crystal	symmetry	functional	result
In2SrO4	Pnma, no. 62	r2SCAN meta-GGA	depth of the self-trapped hole's level 1.36 eV; hole self-trapping energy 0.471 eV
TaPrO4	P21/c, no. 14	r2SCAN meta-GGA	depth of the self-trapped hole's level 1.91 eV; hole self-trapping energy 0.67 eV
BaPtAs2O8	C2/m, no. 12	r2SCAN meta-GGA	depth of the self-trapped hole's level 0.93 eV; hole self-trapping energy 0.25 eV
BiLuBa2O6	R-3, no. 148	r2SCAN meta-GGA	depth of the self-trapped hole's level 0.91 eV; hole self-trapping energy 0.229 eV
CaCN2	R-3m	r2SCAN meta-GGA	depth of the self-trapped hole's level 0.86 eV; hole self-trapping energy 0.166 eV
NaNdC2O6	Pmc21, no. 26	r2SCAN meta-GGA	depth of the self-trapped hole's level 2.24 eV; hole self-trapping energy 0.90 eV
Mg3NF3	Pm-3m, no. 221	r2SCAN meta-GGA	depth of the self-trapped hole's level 2.59 eV; hole self-trapping energy 1.05 eV; hole hopping barrier 0.50 eV
α-Mg2GeO4	-	r2SCAN meta-GGA	depth of the self-trapped hole's level 2.06 eV; hole self-trapping energy 0.746 eV